crystal	space group	system	functional	remark	result
AuSn2Sb	R-3m, No. 166	neutral antimony-on-gold antisite defect, 28-site supercell	EV93	-	density of states within about 0.4 eV of the Fermi level 0.446 states/eV per atom
LaCu4Al8	Immm	neutral La-on-Al antisite (site 2 of 4), 26-atom cell, from the pure elements	HSE06	doubtful: it includes the strain energy of another functional's geometry	formation energy 2.28 eV
MgZn3Te4	-	(11-20)-cut slab, film thickness ~11 Å	HISS	-	ionization energy 6.16 eV
SrCaO2	P4/mmm, No. 123	-	HSE06	-	theoretical widest gap near the Fermi level 4.938 eV; theoretical gap between filled and empty levels 4.938 eV
LiZnCl3	C2/m, No. 12	two-dimensional crystal, 1 ML	vdW-DF-cx	-	ionization energy 7.94 eV
In6N2P3Sb	Pm, No. 6	silicon on the phosphorus site (site 2 of 3), 1 out of 6	HISS	-	density of states within about 0.4 eV of the Fermi level 0.113 states/eV per atom
Na2ZrCl6	R-3	sheet, 1 layer	LDA	doubtful	mean electron effective mass 2.12 m_e
Y6Rh5Pd	Cmmm, No. 65	(010) face, 21.5 Å thick film	HISS	-	density of states within about 0.2 eV of the Fermi level 0.445 states/eV per atom